Compound; Space group; Method; Remark; ωp ∥ c [eV]
tetragonal Au2 Ge2 Sr1; I4/mmm; PBEsol; doubtful; 4.334